Simulation summary

adsorbed CH3CH(CH3)O on Co(0001) by rev-vdW-DF2 → shortest bond from adsorbate O to surface Co 1.98 Å, C-C bond length within the adsorbate 1.52 Å, C-O bond length within the adsorbate 1.46 Å